With HSE06 ΔSCF on r2SCAN geometries, we obtain for a Ga atom (neighbours O at 1.79, 1.86, 1.87 and 1.92 Å; nearest metal In at 3.02 Å; 3.35 Å from the defect) at interstitial H (charge +1; as a hydroxyl; nearest metals Ga at 2.4 Å, Ga at 2.6 Å, Ga at 2.8 Å, In at 3.1 Å and Zn at 3.1 Å) in amorphous In-Ga-Zn oxide (In:Ga:Zn = 2:1:1) (remark: not checked against measurements; a learned potential made the glass; without the cell's charged background, about 0.2 eV higher per unit of positive charge) a Ga 2p core-level shift (CLS) from the mean Ga binding energy in the pristine film of 0.10 eV.
Calculations on Be-doped polar orthorhombic Hf₀.₅Zr₀.₅O₂ (Pca2₁) with Be on 3.12% of cation sites and charge-compensating vacancies on 1.56% of O sites ((111) thin film, in-plane biaxial strain +2%, one Zr₁₆Hf₁₅BeO₆₃ quasirandom supercell, homogeneous ferroelectric switching with the path passing through the tetragonal polymorph) with r2SCAN (remark: not checked against measurements) yield an energy barrier for polarization reversal of 33.6 meV per formula unit, a total energy change on polarization reversal with the dopant configuration frozen of 23.6 meV per formula unit and a half the switched polarization along c of 37.3 μC/cm2.
Calculations on a normal Ge–Ge bond with one extra F near the interface of Ge(001) with nitrided GeO₂ (distance from interface 2 into the Ge: 1.1 Å) with HISS (remark: one site in one model; its rebonding leaves an atom further out short of a bond; not checked against measurements) yield a binding energy with respect to atomic F (positive = exothermic binding), q = +1 → +1 of 4.83 eV.
Calculations on one impact of a neutral 25 eV Ar atom on siloxane-terminated bare α-quartz SiO₂(0001) (incidence: normal, impact parameters: 1.66 Å (first-layer O) and 1.59 Å (O, 0.2 Å deep), slab temperature: 0 K, depth origin: topmost host atom, positive downward) with r2SCAN molecular dynamics (remark: one trajectory, not a mean) yield a potential energy change ΔV at 1.2 fs along the trajectory of -0.03 eV, a potential energy change ΔV at 7.1 fs along the trajectory of 0.15 eV, a potential energy change ΔV at 13.1 fs along the trajectory of 1.40 eV, a potential energy change ΔV at 19.4 fs along the trajectory of 5.52 eV, a potential energy change ΔV at 22.2 fs along the trajectory of 7.48 eV and a potential energy change ΔV at 26.8 fs along the trajectory of 8.87 eV.